DFT results

[HSE06 on r2SCAN geometries] amorphous InGaZnO4 of low density (5.24 g/cm³), Ga atom (neighbours O at 1.84, 1.85, 1.86 and 1.86 Å; nearest metal In at 3.04 Å; 1.95 Å from the defect) at an O vacancy (charge +2; the missing O was bonded to 2 In, 1 Ga and 1 Zn; nearest metals Zn at 1.9 Å, Ga at 2.0 Å, In at 2.3 Å, In at 3.1 Å and In at 3.6 Å) (remark: such values missed their lab check; a learned potential made the glass; includes a lasting rearrangement of the glass): ⁷¹Ga C_Q = 6.9 MHz, EFG tensor asymmetry = 0.84